Relaxed structures from a DFT study of an O vacancy near the interface of amorphous HfO2 on amorphous SiO2 (model 2)

They can include metastable forms and reference structures, such as a clean host or a free molecule. Learned potentials proposed many of the starting structures, and made any amorphous part.

A reaction's end (FHHf40O149Si35), relaxed in HSE06:
226
Lattice="11 0 0 0 11 0 0 0 24.807" pbc="T T T"
Hf 7.73 1.792 0.294
O 4.966 9.379 0.435
O 2.44 9.894 0.437
O 7.254 8.039 0.481
Hf 1.419 0.732 0.661
O 0.73 7.703 0.704
O 8.74 3.339 1.03
Hf 6.634 4.51 1.095
O 5.319 6.163 1.153
Hf 8.621 9.289 1.257
O 4.512 3.853 1.409
Hf 10.54 4.215 1.462
Hf 4.529 1.879 1.593
O 0.307 2.217 1.623
Hf 3.353 5.556 1.613
O 8.206 0.233 1.704
Hf 5.41 8.029 1.827
O 6.518 2.349 1.943
O 3.381 7.76 1.949
O 1.552 4.506 2.14
Hf 1.569 8.708 2.151
O 0.668 10.663 2.22
O 9.856 8.535 2.503
O 2.761 1.249 2.566
O 7.379 5.27 2.677
O 6.821 9.225 2.838
O 5.138 0.363 2.891
O 10.25 5.49 2.991
Hf 7.082 0.344 3.373
Hf 0.672 1.393 3.519
O 1.144 7.257 3.56
O 3.25 5.669 3.655
O 5.419 7.199 3.907
Hf 1.254 5.171 4.01
Hf 10.112 7.314 4.019
O 2.305 9.644 4.149
Hf 3.628 0.205 4.284
O 0.016 3.196 4.353
Hf 7.178 5.526 4.563
O 7.548 1.775 4.683
O 10.201 0.767 4.754
O 8.245 7.291 4.819
O 7.902 10.132 4.907
O 1.993 1.323 5.025
O 5.5 4.429 5.003
Hf 6.466 8.601 5.002
O 4.459 1.888 5.079
O 4.992 10.01 5.222
O 10.732 8.894 5.256
O 8.094 4.055 5.418
Hf 4.245 6.003 5.402
O 10.984 5.987 5.483
Hf 9.443 2.591 5.642
O 2.43 4.525 5.625
Hf 1.67 8.967 5.949
Hf 6.182 2.676 5.965
O 6.255 6.673 6.131
Hf 9.489 10.365 6.12
Hf 2.91 2.727 6.218
O 3.051 7.491 6.193
O 2.831 10.4 6.853
O 6.348 8.93 7.029
O 6.061 0.911 7.052
O 8.931 1.087 7.08
O 10.019 3.804 7.201
O 4.542 3.143 7.254
Hf 0.076 5.559 7.383
O 8.932 8.943 7.524
O 0.337 10.117 7.462
Hf 4.883 10.262 7.523
O 4.38 5.692 7.623
Hf 7.483 7.362 7.739
O 1.001 7.538 7.729
O 1.845 2.158 7.779
O 7.154 3.258 7.764
O 9.398 6.469 8.031
O 1.84 5.026 8.227
Hf 2.982 6.86 8.319
Hf 1.73 0.186 8.65
Hf 7.31 1.247 8.721
Hf 10.497 8.569 8.738
Hf 5.333 4.156 8.809
O 7.014 5.547 8.78
O 3.955 8.632 8.766
Hf 8.73 4.283 8.92
O 3.644 0.522 9.054
O 6.093 10.594 9.126
Hf 1.511 3.405 9.48
O 10.723 4.59 9.479
O 7.184 8.075 9.51
O 5.886 2.36 9.715
O 8.851 2.417 9.653
O 0.551 1.538 9.766
O 3.518 3.483 9.958
O 1.708 9.557 10.023
O 10.257 10.011 10.172
O 8.059 0.139 10.38
O 2.935 6.755 10.371
O 10.747 7.421 10.402
O 5.19 5.337 10.479
O 8.66 5.386 10.737
Hf 9.862 0.968 10.834
Hf 4.448 1.347 10.788
Hf 3.514 8.712 10.814
Hf 6.584 9.602 10.805
Hf 6.841 6.469 10.906
O 1.486 4.492 11.237
O 5.345 7.968 11.249
O 4.623 10.342 11.233
Hf 10.628 5.416 11.394
Hf 3.47 5.021 11.584
Hf 0.264 8.967 11.716
O 2.717 1.627 11.764
O 7.923 8.071 11.82
O 9.952 3.456 11.998
O 5.987 1.269 12.132
O 0.391 0.377 12.214
O 2.149 8.986 12.628
O 8.668 1.374 12.71
O 4.765 3.951 12.746
O 0.342 7.009 12.728
O 6.58 5.877 12.783
Si 1.663 1.158 12.89
O 7.273 10.141 12.88
O 9.822 9.348 13.032
Si 7.143 0.776 13.061
Si 8.963 2.966 13.155
O 7.47 3.519 13.243
O 2.773 6.024 13.192
Si 8.319 8.848 13.157
Si 6.143 4.476 13.391
O 1.2 2.409 13.795
O 0.402 4.89 13.79
Si 1.327 6.25 13.822
O 2.418 0.187 13.952
Si 2.296 9.61 14.155
O 7.96 8.104 14.524
O 6.923 1.048 14.616
O 9.756 3.04 14.567
Si 0.326 3.476 14.594
O 3.616 8.952 14.766
O 5.95 4.587 15.022
O 1.028 9.335 15.146
O 1.321 6.844 15.331
H 4.352 4.857 15.509
O 8.274 5.716 15.695
O 5.877 9.877 15.675
Si 6.091 0.451 15.849
F 3.492 4.918 15.879
Si 8.472 7.338 15.852
O 4.637 1.165 16.015
Si 4.588 8.97 16.034
O 0.865 3.775 16.067
O 9.996 7.763 16.051
Si 0.571 8.075 16.084
Si 7.052 4.762 16.208
O 5.105 7.484 16.329
O 7.459 3.322 16.782
O 7.579 7.757 17.14
O 6.931 0.807 17.182
O 2.848 2.548 17.273
O 3.842 9.531 17.342
O 6.305 5.481 17.446
Si 4.302 1.89 17.46
Si 1.496 3.381 17.488
Si 6.141 7.076 17.501
O 0.908 8.321 17.651
Si 6.633 2.315 17.767
O 0.27 2.591 18.237
O 1.885 4.592 18.509
O 4.085 0.795 18.646
Si 3.62 10.265 18.764
O 5.569 7.496 18.909
Si 0.831 9.113 19.081
O 2.075 10.127 19.145
O 7.288 2.358 19.226
O 10.535 10.075 19.232
O 9.6 4.345 19.492
Si 10.597 3.05 19.637
O 4.482 9.609 19.948
Si 2.033 4.442 20.124
O 8.142 10.931 20.102
Si 8.108 1.523 20.329
O 9.688 1.906 20.292
Si 5.2 8.223 20.282
O 0.842 8.126 20.367
Si 9.458 10.041 20.438
O 7.85 6.24 20.473
O 9.036 8.502 20.507
O 0.845 3.434 20.61
O 3.482 3.864 20.55
Si 9.067 5.206 20.763
O 1.855 5.85 20.843
O 6.54 8.514 21.106
O 10.291 6.107 21.244
O 4.285 7.239 21.16
Si 7.902 7.674 21.247
Si 0.704 6.85 21.355
O 5.943 4.111 21.589
O 7.387 1.914 21.715
Si 4.37 3.937 21.898
O 8.551 4.225 21.943
O 10.041 10.449 21.885
Si 7.207 3.411 22.321
O 4.222 2.454 22.594
Si 4.311 6.851 22.731
O 3.94 5.247 22.769
O 8.23 7.51 22.825
O 0.885 7.14 22.926
O 3.901 10.729 23.194
O 5.789 6.958 23.336
Si 9.988 10.855 23.443
O 3.489 8.069 23.464
Si 4.249 1.245 23.647
O 0.409 0.497 23.848
O 8.85 0.95 23.766
O 6.909 3.26 23.907
Si 7.247 7.001 24.003
Si 3.7 9.47 24.266
Si 0.948 6.518 24.437
O 9.628 9.627 24.447
O 7.665 5.611 24.618
O 5.539 1.208 24.662
O 10.87 5.322 24.707
O 2.403 5.886 24.75
O 3.135 1.663 24.796

A reaction's end (FHHf40O149Si35), relaxed in HSE06:
226
Lattice="11 0 0 0 11 0 0 0 24.807" pbc="T T T"
O 3.125 1.705 0.012
Hf 7.751 1.738 0.264
O 4.956 9.411 0.441
O 2.427 9.92 0.447
O 7.239 8.028 0.469
O 0.819 7.649 0.606
Hf 1.42 0.752 0.705
O 8.763 3.302 0.972
Hf 6.655 4.478 1.087
O 5.348 6.155 1.181
Hf 8.614 9.246 1.306
O 4.571 3.828 1.46
Hf 10.562 4.197 1.454
Hf 4.541 1.85 1.61
O 8.248 0.21 1.7
O 0.301 2.218 1.675
Hf 3.398 5.533 1.656
Hf 5.397 8.038 1.821
O 6.56 2.259 1.944
O 3.377 7.748 1.946
Hf 1.529 8.676 2.112
O 1.572 4.487 2.156
O 0.667 10.656 2.241
O 9.944 8.493 2.464
O 2.768 1.241 2.581
O 7.406 5.191 2.682
O 6.83 9.223 2.822
O 5.137 0.34 2.914
O 10.261 5.471 2.977
Hf 7.091 0.375 3.35
O 1.151 7.237 3.544
Hf 0.659 1.374 3.554
O 3.255 5.664 3.688
O 5.419 7.201 3.91
Hf 1.256 5.159 4.015
Hf 10.124 7.299 4.024
O 2.295 9.641 4.154
Hf 3.621 0.195 4.306
O 0.008 3.182 4.383
Hf 7.179 5.518 4.56
O 7.532 1.784 4.691
O 8.233 7.294 4.739
O 10.189 0.754 4.785
O 7.899 10.137 4.895
O 1.987 1.319 5.043
O 5.494 4.439 5.015
Hf 6.474 8.601 5.001
O 4.449 1.897 5.082
O 4.977 9.988 5.242
O 10.721 8.886 5.256
O 8.09 4.061 5.445
Hf 4.248 6.018 5.424
O 10.97 5.98 5.477
O 2.412 4.533 5.647
Hf 9.433 2.584 5.664
Hf 1.661 8.979 5.946
Hf 6.165 2.684 5.977
O 6.276 6.682 6.139
Hf 9.465 10.352 6.138
Hf 2.9 2.736 6.224
O 3.032 7.498 6.203
O 2.827 10.424 6.846
O 6.375 8.944 7.03
O 6.027 0.922 7.062
O 8.892 1.069 7.092
O 10.029 3.77 7.217
O 4.522 3.159 7.267
Hf 0.05 5.546 7.38
O 0.328 10.151 7.445
Hf 4.879 10.25 7.514
O 4.364 5.708 7.636
O 8.971 8.899 7.556
O 0.968 7.531 7.735
O 1.829 2.186 7.788
O 7.118 3.278 7.784
Hf 7.469 7.364 7.784
O 9.314 6.354 7.995
O 1.816 5.033 8.246
Hf 2.947 6.861 8.327
Hf 1.714 0.23 8.626
Hf 7.268 1.261 8.738
O 3.923 8.646 8.749
Hf 5.299 4.165 8.837
O 6.962 5.559 8.828
Hf 10.549 8.641 8.783
Hf 8.691 4.321 8.919
O 3.603 0.54 9.094
O 6.071 10.58 9.119
Hf 1.474 3.423 9.507
O 10.692 4.623 9.485
O 7.166 8.087 9.55
O 8.815 2.432 9.635
O 5.835 2.36 9.736
O 0.525 1.551 9.763
O 3.482 3.496 9.989
O 1.622 9.538 9.962
O 10.205 10.045 10.212
O 8.008 0.169 10.398
O 2.901 6.784 10.383
O 10.709 7.448 10.423
O 5.149 5.346 10.515
Hf 9.818 1.018 10.833
Hf 4.374 1.397 10.828
O 8.626 5.415 10.773
Hf 3.47 8.752 10.784
Hf 6.541 9.631 10.822
Hf 6.788 6.494 10.958
O 1.45 4.533 11.249
O 5.288 7.999 11.238
O 4.574 10.376 11.235
Hf 10.593 5.461 11.381
Hf 3.429 5.05 11.623
O 2.635 1.715 11.813
Hf 0.213 9.015 11.757
O 9.964 3.395 11.909
O 7.858 8.112 11.875
O 0.343 0.395 12.22
O 5.892 1.295 12.175
O 2.129 9.037 12.605
O 8.597 1.387 12.686
O 4.693 3.99 12.804
O 6.464 5.952 12.842
O 0.297 7.054 12.758
Si 1.577 1.21 12.923
O 7.392 3.579 12.894
O 7.204 10.191 12.922
Si 8.866 3.005 13.006
Si 7.073 0.824 13.082
O 9.772 9.394 13.062
Si 8.262 8.911 13.197
O 2.706 6.02 13.251
Si 6.112 4.492 13.386
O 0.309 4.91 13.788
Si 1.25 6.261 13.846
O 1.033 2.41 13.867
O 2.364 0.238 13.955
Si 2.331 9.655 14.128
O 9.537 3.143 14.467
O 6.879 1.185 14.63
Si 0.115 3.503 14.586
O 7.923 8.212 14.589
O 3.716 9.065 14.669
O 6.186 4.402 15.002
O 1.114 9.315 15.156
O 1.259 6.807 15.377
O 8.357 5.833 15.685
Si 5.976 0.66 15.85
O 4.454 1.229 15.818
O 5.892 10.055 15.78
Si 8.489 7.446 15.894
Si 4.63 9.069 15.988
O 0.463 3.768 16.13
O 10 7.925 16.092
Si 0.595 8.101 16.113
Si 7.198 4.791 16.186
O 5.148 7.58 16.261
O 2.127 1.968 16.869
O 7.817 3.474 16.873
Si 3.7 1.819 17.113
O 6.636 1.142 17.219
O 7.581 7.819 17.188
O 6.335 5.521 17.343
O 3.771 9.572 17.256
Si 1.112 3.091 17.434
F 4.289 3.256 17.356
Si 6.136 7.102 17.451
O 0.97 8.325 17.675
Si 7.134 2.493 17.966
O 3.93 0.901 18.427
O -0.001 2.393 18.373
O 1.906 4.173 18.36
H 6.08 3.155 18.721
Si 3.651 10.328 18.679
O 5.482 7.452 18.854
O 8.216 1.97 19.013
Si 0.915 9.082 19.122
O 2.173 10.074 19.225
O 10.625 10.045 19.326
O 9.659 4.204 19.695
O 4.693 9.761 19.766
Si 10.621 2.893 19.868
Si 2.105 4.279 19.974
Si 5.23 8.301 20.187
O 0.908 8.075 20.387
O 8.29 10.807 20.442
Si 8.366 1.401 20.499
O 3.579 3.844 20.461
O 1.833 5.759 20.502
O 7.904 6.153 20.495
O 9.135 8.373 20.505
O 1 3.285 20.624
Si 9.614 9.892 20.58
O 9.905 1.816 20.829
Si 9.121 5.152 20.883
O 6.603 8.47 20.986
O 4.226 7.473 21.131
Si 7.934 7.612 21.216
O 10.349 6.061 21.321
Si 0.804 6.729 21.276
O 7.298 2.008 21.534
O 5.95 4.208 21.648
Si 4.367 4.002 21.862
O 10.26 10.196 22.021
O 8.569 4.228 22.087
Si 7.192 3.428 22.324
O 4.203 2.542 22.62
O 3.866 5.362 22.609
Si 4.274 6.955 22.668
O 1.129 6.926 22.837
O 8.203 7.504 22.811
O 3.871 10.786 23.198
O 5.75 6.998 23.297
O 3.466 8.122 23.481
Si 10 10.789 23.497
O 8.749 0.808 23.658
Si 4.224 1.304 23.652
O 0.334 0.574 23.939
O 6.902 3.192 23.897
Si 7.204 7.005 23.98
Si 3.689 9.52 24.273
Si 1.063 6.42 24.39
O 9.666 9.594 24.541
O 7.606 5.597 24.574
O 5.519 1.214 24.659
O 10.948 5.261 24.678
O 2.501 5.789 24.765
